| Formula | Symmetry | Case | Method | Remark | Result |
|---|---|---|---|---|---|
| Zr2Ge | P-62m | - | DFT (PBEsol) | - | V/N 19.8 Å³/atom |
| Rb₂P₂MnS₆ (010) | #14 | 12.2 Å thin film | DFT (LDA) | - | magnetic moment 0.45 Bohr magnetons per atom |
| PdAuSnBi (11-20) | #156 | 8.6 Å thin film | SCAN+rVV10 | - | average DOS within approximately ±0.2 eV of the Fermi level 0.489 states/eV per atom |
| Y₂IrSi | #5 | gold incorporated on the iridium sublattice (AuIr), on 1 of 7 sublattice sites | DFT (r2SCAN) | - | ΔE_sub 0.24 eV |
| MgCd₃Hg₄Se₈ | #5 | - | DFT (PBEsol) | - | V/N 25.5 Å³/atom |
| Zr₄Ti₃N₇ | #2 | neutral antisite titanium on the zirconium sublattice (TiZr) (site 1 of 2), pure-element reservoirs, 28-atom supercell | optB88-vdW | doubtful: it includes the strain energy of another functional's geometry | ΔE_f 0.08 eV |
| MgScAu₂ (110) | #225 | 14.0 Å thin film | HSE12s | - | work function 3.81 eV |
| RuAgO4 | C2/c | neutral He interstitial, 24-atom cell | TM | - | average DOS within approximately ±0.4 eV of the Fermi level 0.492 states/eV per atom |
| Ti₄O₅ | #87 | - | DFT (r2SCAN) | - | average DOS within approximately ±0.4 eV of the Fermi level 0.480 states/eV per atom |
| Y₂In₅Sn | #55 | neutral antisite indium on the tin sublattice (InSn), supercell size: 32 atoms | DFT (r2SCAN) | - | average DOS within approximately ±0.4 eV of the Fermi level 0.391 states/eV per atom |
| α-SrSiO₃ | - | indium incorporated on the silicon sublattice (InSi) (site 1 of 2), on 1 of 6 sublattice sites | DFT (LDA) | - | total spin magnetic moment of the cell 0.996 μ_B; largest local magnetic moment (spin contribution) 0.141 μ_B |
| CdSnS2 | P4/mmm | - | BEEF-vdW | - | average DOS within approximately ±0.4 eV of the Fermi level 0.156 states/eV per atom |
| Cd₂Hg₂STe₃ | #160 | - | DFT (PBEsol) | - | V/N 31.9 Å³/atom |
| BeSnPAs | Cc | Al substituting for Be, 1 in 8 | r²SCAN+D3(BJ)-ATM | - | ΔE_sub 0.48 eV |
| Ag₄Al (101) | #87 | 10.2 Å thin film | r²SCAN+D4 | - | work function 4.16 eV |
| LaO | #217 | - | DFT (PBEsol) | - | formation energy from the elements -2.80 eV atom⁻¹ |